crystal  system  functional  spin population of each coordinated CO from Hirshfeld analysis
gaseous MnCl(CO)4⁻  doublet, anion of: tetracarbonylchloromanganese  ωB97X-D3(BJ)  0.05